Simulation summary

| formula | space group | system | theory | remark | result |
|---|---|---|---|---|---|
| GaAlN2 | R-3m | - | DFT-PBEsol | - | lowest Γ-point phonon frequency excluding acoustic modes (imaginary reported as negative) 195.6 cm^-1 |
| MgZnS2 | R3m | -4.5% biaxial strain in the (0001) plane | AM05 | - | total energy per atom referenced to zero strain 35.73 meV/atom; average in-plane stress (tensile positive) -6.224 GPa |
| NbAu | Cmme | - | DFT-r2SCAN | - | lattice parameter a 3.732 Å; unit-cell parameter b 4.273 Å; length of lattice vector c 8.859 Å; ρ_calc 13.63 g/cc; avg. NN distance rNN 2.837 Å |
| YPtAs | P6₃mc, no. 186 | - | DFT-r2SCAN | - | computed E_gap 0.00 eV |
| ZnAl₂SeTe₃ | P1, no. 1 | uniaxial strain ε = -0.75% along [001] | DFT-PBEsol | - | average volume per atom 28.2 A^3/atom |
| AgInSiS₄ | I4̄, no. 82 | - | PET-OMat-S (machine-learned potential) | without LO-TO splitting | highest optical phonon frequency at Γ 485 cm^-1 |
| Mg₃Pt₆CoNi₂ | C2/m, no. 12 | - | rev-vdW-DF2 | doubtful: it includes the strain energy of another functional's geometry | mixing energy relative to MgPt₂Ni and MgPt₂Co in the Cmmm structure 0.822 meV/atom |
| Y₂HfIn₃ | P4/mmm, no. 123 | - | PET-OMAD-S (machine-learned potential) | - | lowest Γ-point phonon frequency excluding acoustic modes (imaginary reported as negative) 58.02 cm^-1 |
| Cd₃In₂GaP₃Se₃ | Cm, no. 8 | at 1 GPa | DFT-PBEsol | - | lowest Γ-point phonon frequency excluding acoustic modes (imaginary reported as negative) 41.58 cm^-1 |
| YRuIrGa2 | I-4m2 | - | DFT-r2SCAN | - | intrinsic resistivity at 300 K 54.1 μΩ cm |
| Au4Al3 | I4/mmm | - | r2SCAN+SOC | - | computed E_gap 0.00 eV |
| CuCdInS₃ | Cm, no. 8 | - | DFT (LDA) | - | bulk modulus B0 81 GPa |